Computed values

Formula & Space group & Functional & ΔH_f [eV per atom] \\
\hline
CuNdGe & P6₃/mmc & r²SCAN & -0.74 \\